Simulation summary

AlSiS in R-3m, at 300 K by r2SCAN+rVV10 → third-order anharmonic force in classically sampled thermal configurations as a percent of the harmonic force 16, percent of heat-carrying phonon scattering due to four-phonon processes 7, percentage contribution of tunneling to thermal conductivity 0.00